| compound | space group | functional | remark | ΔE_f [eV per atom] |
|---|---|---|---|---|
| Au4Ga3P3 | P3m1 | revTPSS | doubtful: it includes the strain energy of another functional's geometry | 0.15 |
| Ge₃Pb₁₀Sn | R3m, No. 160 | DFT (PBEsol) | - | 0.30 |
| Al₁₀TiW | P312, No. 149 | r2SCAN meta-GGA | - | -0.20 |
| CeIn₅Re | P4/mmm, No. 123 | DFT-LDA | - | -0.10 |
| La₂S₂Te | Immm, No. 71 | rev-vdW-DF2 | - | -2.03 |
| Al₆Cu₃Pt | P3m1, No. 156 | r2SCAN meta-GGA | - | -0.43 |
| CuAg2NbS3Te | Cc | PET-MAD-S 1.6 (machine-learned potential) | - | -0.56 |
| Cd₂S₂SeTeZn₂ | Aem2, No. 39 | PBEsol+D3(BJ) | - | -0.55 |